First-principles data

We ran r²SCAN+rVV10 on the (100) surface of C10H12MnN2O6 [C2/c] (ending in half a plane of H over H, from the bulk band edges) and found that its ionization energy is 4.2 eV. We ran r²SCAN+rVV10 on a (001) slab of AgHg2AlTe4 [I-42m] (outermost layer a half-occupied layer of Hg, subsurface 2 Te, from the bulk band edges) and found that its ionization energy is 5.1 eV. We ran r2SCAN meta-GGA on a randomly mixed alloy of BaxPb1−xTiO3 (x = 0.762) [P4mm] and found that its mixing energy is 2.4 meV/atom, its interaction parameter is 0.067 eV per shared site, its density is 6.40 g/cm³ and its volume above Vegard's law is -0.7 %. When W substituting for vanadium in strontium metavanadate [C2/m] is calculated with r²SCAN with HSE06 band edges (remark: further charges may be stable; The perfect crystal gains by a distortion that a defect or a carrier set off in another calculation, so it is probably unstable at 0 K, and these numbers are for the undistorted form), the unpaired electrons (charge +1) is 0.00 and the unpaired electrons (charge 0) is 1. When a neutral vacant Au site in Ag6AuSn2 [C2/c] (under gold-rich conditions) is calculated with r2SCAN meta-GGA, the unrelaxed formation energy is 0.90 eV and the change of net moment is 0.0 μB. When a Ca interstitial in calcium hydroxychloride [P63mc] (under the most favorable growth conditions for the defect) is calculated with r²SCAN with HSE06 band edges (remark: further charges may be stable), the formation energy with Fermi level in mid gap is 2.28 eV. When Y on Zr's site next to a vacancy of O in monoclinic ZrO2 [P21/c] is calculated with HSE06 hybrid DFT, the binding energy (positive if they attract) (Fermi level at mid-gap) is 0.63 eV, the binding energy (positive if they attract) (Fermi level at the conduction band's bottom) is -0.27 eV and the binding energy (positive if they attract) (between neutral defects) is 3.97 eV. We ran r2SCAN meta-GGA on a single Fe ↔ Mn site swap in MnFe3 [P63/mmc] (charge: 0) and found that its energy to exchange two nearby atoms is 0.00 eV. When a Ru interstitial in wurtzite aluminum nitride [P63mc] (under the most favorable growth conditions for the defect) is calculated with r²SCAN with HSE06 band edges, the formation energy with Fermi level at valence band top (charge -3) is 25.32 eV and the formation energy with Fermi level at valence band top (charge -4) is 30.85 eV. When Va(Mo) migration in A15 Mo3Al [Pm-3n] (path: the easiest that leads in all three directions) is calculated with r²SCAN on a learned potential's paths, the migration barrier in all three directions is 3.44 eV. We ran r2SCAN meta-GGA on a (101) slab of YAg2 [I4/mmm] (outermost layer Ag, subsurface Y) and found that its surface energy is 1.4 J/m². When Mo vacancy in 2H-MoTe2 [P63/mmc] is calculated with r²SCAN+rVV10 with HSE06 band edges, the unpaired electrons (charge +1) is 1, the unpaired electrons (charge 0) is 4, the unpaired electrons (charge -1) is 3 and the unpaired electrons (charge -2) is 2. When a (011) slab of titanium(III) oxide [Immm] (outermost layer O, subsurface Ti, O and Ti, from the bulk band edges) is calculated with r²SCAN+U, the ionization energy is 3.6 eV. We ran r2SCAN meta-GGA on a (10-10) slab of Li3PrSb2 [P-3m1] (outermost layer Li (out of LiSb), subsurface Sb (out of LiSb) and LiPr) and found that its outer atoms move out from slab middle (Li) is 0.02 Å. We ran r2SCAN meta-GGA on dilute-limit Cu incorporation in Fe2MnAl [I4mm] (remark: it replaces Mn) and found that its heat of solution at saturation is 0.23 eV and its change of volume is -1.0 Å³ per solute atom. We ran r2SCAN meta-GGA on a (110) slab of PtSnTe [P213] (outermost layer a half-occupied layer of Te, subsurface Pt2SnTe) and found that its surface energy is 1.0 J/m².